According to PBEsol, the band of the O-H stretch of OH bonded to Si (one mode per cell) at the reacting site before the step O-SiMe3* + GaMe3 → O-GaMe2* + SiMe4 (earlier: SiMe3(NMe2) binds at O-H and loses NMe2 as HNMe2) on (101) surface of α-cristobalite SiO2 with 4.9 Q³ silanols/nm² (computational cell 1.6 nm² in area) (remark: not checked against measurements; rough, from few k-points) has an integrated IR absorption intensity per cell, summed over both in-plane polarisations of 250 km/mol.
According to r²SCAN+rVV10, the band of the antisymmetric C-H stretch of CH2 bonded to C and N (one mode per cell) at the reacting site after the step Si-H* + Hf(NEtMe)4 → Si-Hf(NEtMe)3* + HNEtMe on Si(100)-(2×1), with one H on each dimer atom (1.2 nm² cell) (remark: not checked against measurements; the product may have lower forms) has an IR intensity per cell with the field normal to the surface of 3.5 km/mol.
According to PBEsol, the band of the wag of CH2 bonded to two C (mixed with the bend of CH bonded to two C and Ru; the higher in wavenumber of 2 such; one mode per cell) at the reacting site after the step Ru(chd)(CO)3 → Ru(chd)(CO)2* + CO (chd = 1,3-cyclohexadiene) on (0001)-oriented β-Si3N4 with 6.0 NH2 and 6.0 NH surface species per nm² (computational cell 1.5 nm² in area) (remark: not checked against measurements; the product may have lower forms) has an IR intensity per cell with the field normal to the surface of 0.0 km/mol.
According to PBEsol, the band of the O-H stretch of hydrogen-bonded OH bonded to Si (one mode per cell) at the reacting site after the step O-SiH2(NEt2)* + H2O → O-SiH2(OH)* + HNEt2 (earlier: SiH2(NEt2)2 binds at O-H and loses NEt2 as HNEt2) on a-InGaZnO4 (6.9 OH/nm²) (computational cell 1.2 nm² in area) (remark: not checked against measurements; one small patch, and a learned potential made the glass; the product may have lower forms) has an IR intensity per cell with the field normal to the surface of 16 km/mol.
At the rev-vdW-DF2 level, the band of the antisymmetric C-H stretch of CH2 bonded to C and Zn (mixed with the antisymmetric C-H stretch of CH3 bonded to C; one mode per cell) at the reacting site after the step O-SiMe3* + ZnEt2 → O-ZnEt* + SiMe3Et (earlier: SiMe3(NMe2) binds at O-H and loses NMe2 as HNMe2) on hydroxyl-terminated α-Al2O3(0001) (15.3 μ-OH/nm²) (computational cell 1.4 nm² in area) (remark: not checked against measurements; the product may have lower forms) shows an IR intensity per cell with the field normal to the surface of 0.2 km/mol.
According to PBEsol, the band of the W-Cl stretch of Cl bonded to W (one mode per cell) at the reacting site after the step WCl4* → WCl3* + Cl* (earlier: WCl5 dissociates at its bond to Cl) on bare ruthenium (0001) substrate (computational cell 1.0 nm² in area) (remark: not checked against measurements; the product may have lower forms) has an IR intensity per cell with the field normal to the surface of 26 km/mol.